First-principles data

MoCs2Cl4Br2 (I4/mmm, #139), Rb_{Cs}, 1/8 substitution / r²SCAN / total spin magnetic moment of the cell: 8 Bohr magnetons / maximum local spin moment: 1.502 Bohr magnetons
H2InAsO5 (P-1, #2), Sn_{As}, 1/4 substitution / r²SCAN / total spin magnetic moment of the cell: 1 Bohr magnetons / maximum local spin moment: 0.653 Bohr magnetons
trirutile VTa2O6, Ni_{V}, 1/4 substitution / PBEsol (remark: not the ground state; doubtful: the moment doesn't fit the electron count, so bands are partly filled on this k-mesh) / total spin magnetic moment of the cell: 9.667 Bohr magnetons / maximum local spin moment: 1.898 Bohr magnetons
SnCr2MnO6 (R3, #146), In_{Mn}, 1/4 substitution / r²SCAN / total spin magnetic moment of the cell: 9.926 Bohr magnetons / maximum local spin moment: 4.273 Bohr magnetons
GaInTe2, Pb_{In} in a sheet, 1/9 substitution / vdW-DF-cx / total spin magnetic moment of the cell: 0.972 Bohr magnetons / maximum local spin moment: 0.202 Bohr magnetons
Si2CN4 (Aea2, #41), Ir_{Si}, 1/8 substitution / PBEsol+SOC / total spin magnetic moment of the cell: 0.919 Bohr magnetons / maximum local spin moment: 0.422 Bohr magnetons / largest single-atom μ_orb (magnitude): 0.111 Bohr magnetons
VNbNa2S4 (P-6m2, #187), neutral Va_{S} (3-fold site), 32-site supercell / PBEsol (remark: doubtful: a label or description may not fit the structure that was computed) / total spin magnetic moment of the cell: 2 Bohr magnetons / maximum local spin moment: 0.767 Bohr magnetons
lutetium trifluoride (LuF3) (Pm-3m, #221), neutral Cu_{i}, 32-site supercell / r²SCAN / total spin magnetic moment of the cell: 1 Bohr magnetons
Rb2PdF2Cl2 (Pmm2), neutral Cl interstitial, 28-atom cell / optPBE-vdW / total spin magnetic moment of the cell: 1 Bohr magnetons / maximum local spin moment: 0.237 Bohr magnetons
TiSr3O5 (I4/mcm, #140), vanadium at the titanium position, 1/4 substitution / PBEsol / total spin magnetic moment of the cell: 1 Bohr magnetons / maximum local spin moment: 0.703 Bohr magnetons
LiRbSiF6 (P312, #149), neutral v_{F}, 27-site supercell / v2-sregTM / total spin magnetic moment of the cell: 1.005 Bohr magnetons / maximum local spin moment: 0.208 Bohr magnetons
Ga6NP2As3 (C2, #5), neutral As_{i}, 36-site supercell / Hartree-Fock (remark: doubtful) / total spin magnetic moment of the cell: 1 Bohr magnetons